First-principles data

The reaction O-SnCl* + Sb(SiMe3)3 → O-Sn(Sb(SiMe3)2)* + SiMe3Cl (ligand swap with a co-reactant; following O-H* + SnCl2 → O-SnCl* + HCl; the grafted Sn is bonded to one O and one OH of the surface) on α-cristobalite SiO2(101) with 4.9 single silanols per nm² (1.63 nm² cell) was studied in transition-state theory on rev-vdW-DF2//r2SCAN+rVV10 (remark: not checked against measurements), where its log10 of the rate constant of crossing the barrier in s⁻¹ (from the adsorbed state, 100 °C) equals -4.6, its log10 of the rate constant of crossing the barrier in s⁻¹ (from the adsorbed state, 200 °C) equals -1.0, its log10 of the rate constant of crossing the barrier in s⁻¹ (from the adsorbed state, 300 °C) equals 1.3 and its log10 of the rate constant of crossing the barrier in s⁻¹ (from the adsorbed state, 400 °C) equals 3.0.